Simulation summary

Task: estimate the transition-state theory on r²SCAN+rVV10 result for Hf(NO3)4 adsorbed on a full inhibitor layer of acetic acid (bound by AcOH + OH* → C2H3O2* + H2O; 3.4 per nm²), less one molecule per cell, on amorphous SiO2 film surface with an areal OH density of 4.1/nm² (supercell area of 1.45 nm²) (remark: not checked against measurements; one patch of a glass that a learned potential made; the slab has a lower form; with estimated vibrations).
Answer: E_a(molecular desorption, 250 °C) in the Arrhenius rate law 1.46 eV, log10(ν_des / s⁻¹) for desorption of the intact molecule at 250 °C 19.9, log10 of the first-order rate constant for molecular desorption in s⁻¹ at 150 °C 2.4, log10 of the first-order rate constant for molecular desorption in s⁻¹ at 250 °C 5.7 and log10 of the first-order rate constant for molecular desorption in s⁻¹ at 350 °C 8.0